Calculated properties

LaBrI2, S substituting for Br in a sheet, 1 in 8 by HSE06 → electron affinity (EA) 5.5 eV
wurtzite cadmium selenide, (10-10) slab, slab thickness = 11.2 Å by HSE06@PBE → electron affinity (EA) 4.3 eV [expt.: CdSe (wurtzite, P63mc): electron affinity 4.95 eV (300 K)]